PET-OMAD-S (machine-learned potential) run on As2S2Se2Sr (P1) finished: G_VRH = 9.01 GPa, Young's modulus (Voigt–Reuss–Hill average) = 23.81 GPa, highest zone-center phonon frequency of the computed cell = 357.8 1/cm, mixing energy relative to SrAs2S4 and SrAs2Se4 in the P1 structure = -3.842 meV atom⁻¹, isotropic Poisson ratio (VRH) = 0.322, longitudinal acoustic velocity (polycrystalline average) = 2.893 km s⁻¹
PET-OMAD-S (machine-learned potential) run on Ga7PSb6 (I-4m2) finished: G_VRH = 27.82 GPa, Young's modulus (Voigt–Reuss–Hill average) = 70.72 GPa, elastic modulus C11 = 94.63 GPa, elastic modulus C12 = 21.64 GPa, elastic modulus C13 = 38.50 GPa, elastic modulus C33 = 76.96 GPa
EAM (force field) run on PtZr3 (Pm-3n) finished: G_VRH = 17.63 GPa, Young's modulus (Voigt–Reuss–Hill average) = 50.27 GPa, elastic modulus C11 = 204.4 GPa, elastic modulus C12 = 67.98 GPa, elastic modulus C44 = 3.60 GPa, isotropic Poisson ratio (VRH) = 0.426
SG4 run on KNa2Au3Sb2 (R-3m) finished: G_VRH = 16.53 GPa, Young's modulus (Voigt–Reuss–Hill average) = 41.93 GPa, elastic modulus C11 = 53.22 GPa, elastic modulus C12 = 23.93 GPa, elastic modulus C13 = 17.86 GPa, elastic modulus C33 = 47.16 GPa
PET-OMat-S (machine-learned potential) run on Ba6MoO12W (R-3) finished: G_VRH = 24.88 GPa, Young's modulus (Voigt–Reuss–Hill average) = 67.60 GPa, elastic modulus C11 = 122.8 GPa, elastic modulus C12 = 59.23 GPa, elastic modulus C13 = 61.60 GPa, elastic modulus C33 = 108.1 GPa
DFT (PBEsol) run on PSiTl (R3m) finished: G_VRH = 34.49 GPa, Young's modulus (Voigt–Reuss–Hill average) = 87.59 GPa, elastic modulus C11 = 108.7 GPa, elastic modulus C12 = 41.24 GPa, elastic modulus C13 = 33.10 GPa, elastic modulus C33 = 140.8 GPa
PET-OMat-S (machine-learned potential) run on Ga2MgSe4 (I-42m) finished: G_VRH = 19.38 GPa, Young's modulus (Voigt–Reuss–Hill average) = 49.05 GPa, elastic modulus C11 = 56.29 GPa, elastic modulus C12 = 37.17 GPa, elastic modulus C13 = 21.47 GPa, elastic modulus C33 = 47.24 GPa
MACE-MPA-0 (machine-learned potential) run on Cu2Hg2In2S5Te (P1) finished: G_VRH = 17.61 GPa, Young's modulus (Voigt–Reuss–Hill average) = 47.36 GPa, highest zone-center phonon frequency of the computed cell = 292.8 1/cm, mixing energy relative to CuHgInTe3 and CuHgInS3 in the Cm structure = 16.35 meV atom⁻¹, isotropic Poisson ratio (VRH) = 0.345, longitudinal acoustic velocity (polycrystalline average) = 3.590 km s⁻¹
PET-OMAD-S (machine-learned potential) run on InTa3 (P4/mmm) finished: G_VRH = 71.51 GPa, Young's modulus (Voigt–Reuss–Hill average) = 186.7 GPa, elastic modulus C11 = 220.5 GPa, elastic modulus C12 = 154.2 GPa, elastic modulus C13 = 117.2 GPa, elastic modulus C33 = 224.7 GPa
PET-MAD-S 1.6 (machine-learned potential) run on N2NbV (P3m1) finished: G_VRH = 37.94 GPa, Young's modulus (Voigt–Reuss–Hill average) = 107.8 GPa, elastic modulus C11 = 273.5 GPa, elastic modulus C12 = 191.2 GPa, elastic modulus C13 = 191.6 GPa, elastic modulus C33 = 343.8 GPa
PET-OMat-S (machine-learned potential) run on HfN3TiZr (P3m1) finished: G_VRH = 143.4 GPa, Young's modulus (Voigt–Reuss–Hill average) = 359.6 GPa, elastic modulus C11 = 419.1 GPa, elastic modulus C12 = 138.3 GPa, elastic modulus C13 = 167.9 GPa, elastic modulus C33 = 404.8 GPa
MACE-MPA-0 (machine-learned potential) run on AlInTi2 (I-4m2) finished: G_VRH = 54.58 GPa, Young's modulus (Voigt–Reuss–Hill average) = 139.6 GPa, elastic modulus C11 = 149.4 GPa, elastic modulus C12 = 114.2 GPa, elastic modulus C13 = 61.24 GPa, elastic modulus C33 = 177.0 GPa
PET-OMAD-S (machine-learned potential) run on AgPtTi6 (Pm-3) finished: G_VRH = 65.28 GPa, Young's modulus (Voigt–Reuss–Hill average) = 168.7 GPa, elastic modulus C11 = 226.7 GPa, elastic modulus C12 = 89.24 GPa, elastic modulus C44 = 63.07 GPa, isotropic Poisson ratio (VRH) = 0.292
SevenNet-0 (machine-learned potential) run on La2AsS (P4/mmm) finished: G_VRH = 27.80 GPa, Young's modulus (Voigt–Reuss–Hill average) = 74.10 GPa, elastic modulus C11 = 109.8 GPa, elastic modulus C12 = 72.48 GPa, elastic modulus C13 = 36.76 GPa, elastic modulus C33 = 152.1 GPa
PET-OMat-S (machine-learned potential) run on Al4LaZr5 (P4/mmm) finished: G_VRH = 38.02 GPa, Young's modulus (Voigt–Reuss–Hill average) = 98.61 GPa, elastic modulus C11 = 122.7 GPa, elastic modulus C12 = 62.04 GPa, elastic modulus C13 = 60.02 GPa, elastic modulus C33 = 118.7 GPa
r2SCAN meta-GGA run on AgMnInS3 (P1) finished: G_VRH = 15.50 GPa, Young's modulus (Voigt–Reuss–Hill average) = 42.76 GPa, highest zone-center phonon frequency of the computed cell = 339.1 1/cm, largest atomic spin magnetic moment = 4.287 μB, isotropic Poisson ratio (VRH) = 0.379, longitudinal acoustic velocity (polycrystalline average) = 4.256 km s⁻¹
MACE-MPA-0 (machine-learned potential) run on CrCu3Se3Te (R3m) finished: G_VRH = 14.87 GPa, Young's modulus (Voigt–Reuss–Hill average) = 37.12 GPa, highest zone-center phonon frequency of the computed cell = 292.0 1/cm, mixing energy relative to CrCu3Se4 and CrCu3Te4 in the P-43m structure = -4.667 meV atom⁻¹, isotropic Poisson ratio (VRH) = 0.248, longitudinal acoustic velocity (polycrystalline average) = 2.912 km s⁻¹
SevenNet-0 (machine-learned potential) run on Al2BiGa2P3 (P3m1) finished: G_VRH = 20.15 GPa, Young's modulus (Voigt–Reuss–Hill average) = 54.54 GPa, elastic modulus C11 = 88.04 GPa, elastic modulus C12 = 45.37 GPa, elastic modulus C13 = 44.76 GPa, elastic modulus C33 = 114.7 GPa
PET-OMat-S (machine-learned potential) run on GeNbNi (P4/nmm) finished: G_VRH = 84.09 GPa, Young's modulus (Voigt–Reuss–Hill average) = 218.8 GPa, elastic modulus C11 = 261.7 GPa, elastic modulus C12 = 144.5 GPa, elastic modulus C13 = 134.7 GPa, elastic modulus C33 = 298.9 GPa
PET-OMAD-S (machine-learned potential) run on CsMg2P2Rb (P4mm) finished: G_VRH = 17.07 GPa, Young's modulus (Voigt–Reuss–Hill average) = 41.45 GPa, elastic modulus C11 = 63.90 GPa, elastic modulus C12 = 9.27 GPa, elastic modulus C13 = 13.97 GPa, elastic modulus C33 = 28.17 GPa
MACE-MPA-0 (machine-learned potential) run on AlInSc2 (Pmmm) finished: G_VRH = 37.62 GPa, Young's modulus (Voigt–Reuss–Hill average) = 95.11 GPa, isotropic Poisson ratio (VRH) = 0.264, longitudinal acoustic velocity (polycrystalline average) = 5.078 km s⁻¹, vt (polycrystal) = 2.875 km s⁻¹, elastic Debye temperature θD = 344.3 K
MACE-MPA-0 (machine-learned potential) run on AgAu4Sn (F-43m) finished: G_VRH = 15.13 GPa, Young's modulus (Voigt–Reuss–Hill average) = 43.02 GPa, elastic modulus C11 = 101.5 GPa, elastic modulus C12 = 86.67 GPa, elastic modulus C44 = 24.25 GPa, isotropic Poisson ratio (VRH) = 0.422
PET-MAD-S 1.6 (machine-learned potential) run on Ca2GaIr2Si (P4mm) finished: G_VRH = 47.78 GPa, Young's modulus (Voigt–Reuss–Hill average) = 112.9 GPa, elastic modulus C11 = 156.2 GPa, elastic modulus C12 = 34.21 GPa, elastic modulus C13 = 32.16 GPa, elastic modulus C33 = 65.94 GPa
DFT (PBEsol) run on AgCuCdGeSe4 (I-4) finished: G_VRH = 19.10 GPa, Young's modulus (Voigt–Reuss–Hill average) = 51.91 GPa, elastic modulus C11 = 78.65 GPa, elastic modulus C12 = 55.17 GPa, elastic modulus C13 = 53.10 GPa, elastic modulus C33 = 72.30 GPa
SevenNet-l3i5 (machine-learned potential) run on Al3Pd2Sr (P6/mmm) finished: G_VRH = 27.53 GPa, Young's modulus (Voigt–Reuss–Hill average) = 74.39 GPa, elastic modulus C11 = 104.5 GPa, elastic modulus C12 = 59.51 GPa, elastic modulus C13 = 73.61 GPa, elastic modulus C33 = 146.6 GPa
DFT (PBEsol) run on half-Heusler BiHfIr finished: G_VRH = 59.69 GPa, Young's modulus (Voigt–Reuss–Hill average) = 158.2 GPa, elastic modulus C11 = 232.1 GPa, elastic modulus C12 = 109.7 GPa, elastic modulus C44 = 58.70 GPa, isotropic Poisson ratio (VRH) = 0.325
SevenNet-l3i5 (machine-learned potential) run on HgMgTe4Zn2 (P-4m2) finished: G_VRH = 15.51 GPa, Young's modulus (Voigt–Reuss–Hill average) = 41.06 GPa, elastic modulus C11 = 64.03 GPa, elastic modulus C12 = 18.80 GPa, elastic modulus C13 = 33.04 GPa, elastic modulus C33 = 51.77 GPa
DFT (PBEsol) run on HgInPSe (R3m) finished: G_VRH = 20.85 GPa, Young's modulus (Voigt–Reuss–Hill average) = 55.80 GPa, elastic modulus C11 = 87.81 GPa, elastic modulus C12 = 40.16 GPa, elastic modulus C13 = 39.29 GPa, elastic modulus C33 = 106.4 GPa
DFT (PBEsol) run on KTlSr2Br6 (R3) finished: G_VRH = 5.48 GPa, Young's modulus (Voigt–Reuss–Hill average) = 15.00 GPa, elastic modulus C11 = 29.22 GPa, elastic modulus C12 = 19.28 GPa, elastic modulus C13 = 15.50 GPa
PET-OMAD-S (machine-learned potential) run on ReAlGe (P4/nmm) finished: G_VRH = 135.2 GPa, Young's modulus (Voigt–Reuss–Hill average) = 327.7 GPa, elastic modulus C11 = 334.9 GPa, elastic modulus C12 = 124.2 GPa, elastic modulus C13 = 106.8 GPa, elastic modulus C33 = 363.9 GPa
DFT (PBEsol) run on Ba2O2Sb2Te3 (C2/m) finished: G_VRH = 20.62 GPa, Young's modulus (Voigt–Reuss–Hill average) = 51.55 GPa, highest zone-center phonon frequency of the computed cell = 543.8 1/cm, isotropic Poisson ratio (VRH) = 0.250, longitudinal acoustic velocity (polycrystalline average) = 3.195 km s⁻¹, vt (polycrystal) = 1.845 km s⁻¹
PET-OMat-S (machine-learned potential) run on BaPt2Au3 (Cmmm) finished: G_VRH = 40.34 GPa, Young's modulus (Voigt–Reuss–Hill average) = 107.2 GPa, highest zone-center phonon frequency of the computed cell = 170.5 1/cm, mixing energy relative to BaPt5 and BaAu5 in the P6/mmm structure = -37.70 meV atom⁻¹, isotropic Poisson ratio (VRH) = 0.328, longitudinal acoustic velocity (polycrystalline average) = 3.311 km s⁻¹